Simulation summary

Calculations on an In atom (bonded to 5 O; 3.25 Å from the defect) at an O vacancy (charge +2; the missing O was bonded to 2 Ga and 1 Zn; nearest metals Ga at 2.0 Å, Zn at 2.2 Å, Ga at 2.2 Å, Ga at 2.9 Å and Ga at 2.9 Å) in non-crystalline In–Ga–Zn oxide with [In]:[Ga]:[Zn] = 1:3:2 with r2SCAN (remark: not checked against measurements; a learned potential made the glass; without the cell's charged background, about 0.2 eV higher per unit of positive charge; with the core hole its sign may differ) yield an initial-state chemical shift of the In 1s binding energy from its mean in the defect-free film of 0.15 eV and an initial-state chemical shift of the In 1s XPS binding energy from the same atom's defect-free value of 0.18 eV.

Calculations on interstitial I (I(i)) in orthorhombic NiSi (nickel monosilicide) in Pnma (I on the Si site with the host atom pushed off it, p(I2) = 1 bar, assuming no compound formation) with PBEsol on rescaled r²SCAN geometries (remark: not checked against measurements; the lowest interstitial has a host atom off its site, which may take a high barrier to reach; the small cell strains the interstitial, raising its energy) yield a log₁₀ solubility of I (I/host atomic ratio) at 100 °C of -89.6, a log₁₀ solubility of I (I/host atomic ratio) at 400 °C of -51.8 and a log₁₀ solubility of I (I/host atomic ratio) at 800 °C of -34.3.

With optB88-vdW//rev-vdW-DF2, we obtain for O3 on Cl/Ru(0001) at an Cl precoverage of 5.9 atoms/nm² (slab area 1.02 × 10⁻¹⁴ cm² per cell) (remark: the same calculation in rev-vdW-DF2 missed its lab check on clean surfaces; an adsorbed state may be short-lived; it may split as it lands) an adsorption energy E_ads (negative = bound) of -2.98 eV.

Calculations on the recoil ejection of HfF from the surface of surface of amorphous HfO2, initially bare, where 10.0 O per nm² are each replaced by 2 F (kick away from the surface along its normal, on HfF as a whole incl. bridging ligands, 5 Hf-O, 2 Hf-F and 1 F-Hf anchoring bonds, Hf 3.97 Å below the topmost atom, 1.19 nm² cell, 0 K) with r2SCAN (remark: not checked against measurements; a learned potential made the glass) yield a neutral HfF removal energy at frozen geometry of 20.77 eV.